Within hybrid DFT (HSE06), beryllium tungstate (BeWO4) in F-43m is found to have a heat of formation of -2.38 eV per atom.
Ba2TaGaAs4 (barium tantalum gallium arsenide) in I-4 was studied in hybrid DFT (HSE06), where its calculated energy gap equals 0.62 eV.
Li5Ta6Se12 (lithium tantalum selenide) in P-31m was studied in r2SCAN, for its lowest face, where its γs equals 0.35 J m-2 and its electron work function equals 2.80 eV.
K2CdGeSe4 in I-42m was studied in r2SCAN+rVV10, where its net magnetization equals 0.00 μB/atom.
La6IrO12 in R-3 was studied in DFT (r2SCAN), where its G-modulus equals 52 GPa and its Young's modulus E equals 138 GPa.
Within DFT (r2SCAN), a (100) slab of Zn3Ti2O7 (zinc titanium oxide) in Cmc21 is found to have a surface energy σ of 1.02 J m-2.
Na2Mg7Sn2As8 in P-4m2 was studied in r2SCAN+rVV10, where its V/N equals 24.8 A^3/atom.
Li2MnTiO4 (lithium manganese titanium oxide) in P4122 was studied in r2SCAN+U, where its net magnetization equals 0.00 μB/atom.